First-principles data

rev-vdW-DF2 gives the reaction H2* → 2 H* on Mo(110) precovered with 4.5 N(CH3)2 per nm² (1.12 nm² cell) (remark: this method missed its lab check on clean surfaces' barriers; it may split as it lands; the layer rearranges into a higher form than its reference, and a lower one may exist; no saddle, as the path falls straight to the products) a peak energy of the proposed reaction pathway with respect to the adsorbed reactant of 0.04 eV. rev-vdW-DF2 gives Ti(N(CH3)2)2(HCl)(NH)Cl adsorbed on N/Ti-terminated TiN(100) a net Bader charge of the adsorbate of -0.99 e, a ΔWF on adsorption, 1.34 nm² per adsorbate of 0.28 eV and a highest unscaled harmonic adsorbate frequency ω_max of 3398 cm^-1. DFT-r2SCAN predicts that a Ga atom (bonded to 5 O at 1.89 to 2.00 Å) in a-In–Ga–Zn–O with cation ratio In:Ga:Zn = 2:2:1 (pristine structure from quench run 2) (remark: such values missed their lab check; a learned potential made the glass) has a quadrupole interaction constant C_Q of the ⁷¹Ga nucleus of 8.4 MHz and an electric field gradient asymmetry parameter of 0.07. ωB97M-V//r2SCAN+rVV10 predicts that ZnMe2 adsorbed on amorphous InGaZnO4 with 6.9 OH per nm² (coverage 0.86 per nm², intact) (remark: not checked against measurements; one small patch, and a learned potential made the glass; the surface is metastable, as it has a lower form) has an E_slab+ads − E_slab − E_ads,free of -0.95 eV. PBEsol + transition-state theory with r2SCAN vibrations gives orthorhombic Al1 Hf1 [Cmcm] (at stoichiometry) (remark: the same calculation in r2SCAN missed its lab check on diffusion in compounds; a lower path may exist) an activation energy for net-transport (not tracer) diffusion of Hf along the b axis at 300 °C of 4.83 eV, a log₁₀ of the b-axis Hf diffusivity for net mass transport (not the tracer diffusivity) in cm²/s at 100 °C of -65.2, a log₁₀ of the b-axis Hf diffusivity for net mass transport (not the tracer diffusivity) in cm²/s at 300 °C of -42.4 and a log₁₀ of the b-axis Hf diffusivity for net mass transport (not the tracer diffusivity) in cm²/s at 400 °C of -36.1. transition-state theory on optB88-vdW//r2SCAN+rVV10 predicts that the reaction [C2H5O]* + Hf(NMe2)4 → NMe2* + [C2H5O]Hf(NMe2)3 (Hf(NMe2)4 = tetrakis(dimethylamido)hafnium) at a full inhibitor layer of ethanol (bound by EtOH + OH* → C2H5O* + H2O; 4.1 per nm²) on amorphous TiO₂ with 4.1 OH per 100 Å² of surface (1.46 nm² surface unit cell, gas-phase pressure of 10 Pa) (remark: not checked against measurements; no saddle was found; one patch of a glass that a learned potential made; the products lie above the transition state; with estimated vibrations) has a base-10 logarithm of the reactive sticking coefficient, 250 °C of -0.4. ωB97M-V//ωB97X-D3(BJ) predicts that gaseous InF3(py) (name: trifluoro(pyridine)indium) has a C 2p character of the vertically ionized orbital of 97 % and an RMS radius of the orbital vacated by vertical ionization of 1.7 Å. rev-vdW-DF2 gives substitutional Cu at the Si site 4.2 Å below the Ru/Si-terminated CsCl-type RuSi(110) surface a vertical offset of Cu above the highest atoms of the clean substrate of -4.25 Å, a Cu displacement from the ideal lattice site of 0.04 Å, a shortest Cu–Ru distance of 2.56 Å, a shortest Cu–Si distance of 2.85 Å, a net charge on copper (Bader partitioning) of 0.15 e and a maximum atomic displacement d_max in the host of 0.08 Å. DFT-PBEsol predicts that the band of the antisymmetric C-H stretch of CH3 bonded to Si (6 modes per cell) at the reacting site after the step O-H* + SiMe3(NMe2) → O-SiMe3* + HNMe2 on hydroxylated wurtzite ZnO(0001) surface at a bridging OH coverage of 5.6 nm⁻² (slab model with a cell area of 1.1 nm²) (remark: not checked against measurements; the slab has an unscreened polarization field; the product may have lower forms) has an out-of-plane IR intensity per cell of 23 km/mol. ωB97X-D3(BJ) gives gaseous CoCp(CO)(NH3) (name: ammine(carbonyl)(cyclopentadienyl)cobalt) (remark: a ground state's spin is unsure) a shortest central atom–ligand distance d(Co–C) of 1.817 Å, a maximum centre-to-ligand Co–C distance of 2.274 Å, a r(Co-N) of 2.201 Å, a C–Co–Ct angle (Ct = cyclopentadienyl centroid) of 128 deg, an angle between the Co–C and Co–N bonds of 104 deg and an angle at Co between the Cp ring center and N of 126 deg. HSE06 on r2SCAN geometries gives O on As's site at the As core of the 90° Shockley partial in cubic gallium(III) arsenide [F4̄3m] (Burgers vector 1/6⟨112⟩, line along ⟨110⟩, glide plane (111), core structure: glide set, with the double-period reconstruction, one defect per 16.0 Å of line) (remark: not checked against measurements; includes the potential of a charged line, which depends on the cell) a core-site defect level (-1/-2) above bulk E_v of 0.93 eV and a core-site defect level (-2/-3) above bulk E_v of 0.96 eV. DFT-r2SCAN predicts that SnO2 (P42/mnm) with H on 3.12% of the O sites (1.7×10²¹ cm⁻³) (periodic array of neutral dopants, at the undoped r2SCAN lattice, no spin-orbit coupling) (remark: the same calculation in HSE06 missed its lab check) has a calculated energy gap change of the dopant-free host with an equal number of excess electrons in a homogeneous neutralizing background of -0.012 eV, an optical gap widening in a charged cell of the undoped host with as many extra electrons and a uniform positive background of 1.813 eV, a m*_opt (undoped host + jellium, same electron concentration) of 0.453 m₀ and an unscreened plasma energy ħω_p of the undoped host at the same electron density in jellium of 2.29 eV. optB86b-vdW on r2SCAN geometries predicts that dissolved Ru in hexagonal titanium diboride [P6/mmm] (chemical potentials bounded by the elemental phases or spontaneous vacancy formation, competing compounds not considered) (remark: the same calculation in r2SCAN missed its lab check; may not be converged with the cell's size; this route is in doubt) has a Ti-rich equilibrium activation enthalpy of diffusion via V_Ti, with its most stable site as the zero of energy of 10.20 eV and an equilibrium E_a for Ti-vacancy-assisted diffusion from the ground-state site, B-rich of 6.91 eV. PBEsol on HSE06 geometries predicts that an oxygen divacancy (Vac_O–Vac_O) in α-quartz silicon dioxide [P3₂21] (-1 charge state, S = 1/2, symmetry close to C2) has a net unpaired spin on all oxygen atoms combined of 0.27 electrons and a net unpaired spin on all silicon atoms combined of 0.73 electrons. optB88-vdW//rev-vdW-DF2 gives atomic F adsorbed on Ir(111) precovered with 7.8 O per nm² (1.03 nm² cell) (remark: the same calculation in rev-vdW-DF2 missed its lab check on clean surfaces) a chemisorption or physisorption energy (negative if bound) of -3.24 eV and a ΔE_ads relative to the clean surface (positive = weaker adsorption) of 0.37 eV. DFT-PBEsol gives monoclinic Ir4 Si5 [P2₁/m] (r2SCAN cell and atomic positions, with c > a > b) a ρ_0λ from the directionally averaged conductivity in the constant-mean-free-path approximation of 28.8 ×10⁻¹⁶ Ω m².